Computed values

Rb2Cu2SnTe4 (space group Fmm2) / DFT (r2SCAN) / hole mass in the heaviest direction 2.304 mₑ / holes' distance to the next band at their edge 0.55 eV / complexity factor of the electrons 0.9
trigonal Hg(IO3)2 (space group P-3, No. 147) / hybrid DFT (HSE06) / calculated band gap 3.52 eV
orthorhombic tungsten aluminum silicide W9Al2Si (space group Immm, No. 71) / DFT (r2SCAN) / volume 15.4 Å³/atom
Sr2H2IBr (space group P4mm) / DFT (r2SCAN) / volume 24.4 Å³/atom
CaMn2Bi2 (space group P-3m1) / DFT (r2SCAN) / density-of-states mass of the electrons 2.99 mₑ / electron mass in the lightest direction 0.77 mₑ / electron mass in the heaviest direction 2.04 mₑ / electrons' distance to the next band at their edge 0.72 eV / density-of-states mass of the holes 0.75 mₑ / hole mass in the lightest direction 0.30 mₑ
orthorhombic In3AsSe3 (space group Amm2, No. 38), gap: HSE06, wavelength: 589, thickness: 500 / an independent-particle absorption spectrum (r²SCAN, shifted to HSE06's gap) / calculated height of the onset of absorption above the band gap 0.70 eV / spread of the onset of absorption between polarisations 0.68 eV / absorption coefficient at 589 nm 5.24 per μm / limiting solar efficiency of a film 500 nm thick 19.3 % / refractive index at 589 nm 3.04 / birefringence at 589 nm 0.136
tetragonal NbGeSb (space group P4/nmm, No. 129) / r²SCAN, from the Fermi surface / mean plasma frequency 2.17 eV
hexagonal hafnium zirconium sulfide Hf2Zr3S3 (space group P-6m2, No. 187) / linear response in PBEsol / electron-phonon coupling λ 0.40
trigonal InGeTe3 (space group P-31m, No. 162) / r²SCAN+rVV10 / calculated Kane energy of the transition across the least direct gap 0.05 eV
K2NaVO4 (space group P21/m) / r²SCAN, of the electrons alone, at long wavelengths / refractive index 1.638 / birefringence 0.007
orthorhombic cadmium chromium selenide CdCrSe2 (space group I212121, No. 24) / DFT (r2SCAN) / density 5.35 g/cm³ / energy above competing phases 135 meV/atom / cohesive energy 3.01 eV/atom
hexagonal Ti2V2AlC2N (space group P63/mmc, No. 194) / DFT (r2SCAN) / volume 10.8 Å³/atom
orthorhombic BaAu2(SO4)2 (space group Ccce, No. 68) / r²SCAN+rVV10 / energy of formation -1.50 eV/atom
hexagonal thorium chloride ThCl3 (space group P63/m, No. 176) / DFT (r2SCAN) / density 5.21 g/cm³ / cohesive energy 4.76 eV/atom
monoclinic neodymium tantalum oxide NdTaO4 (space group P21, No. 4) / hybrid DFT (HSE06) (remark: 4f levels left out) / calculated least direct gap 5.03 eV
tetragonal zinc indium selenide ZnIn2Se4 (space group I-4, No. 82) / r²SCAN+rVV10 / calculated least direct gap 1.47 eV; vs expt.: smallest direct gap = 1.82 eV (thiogallate, 300 K, optical)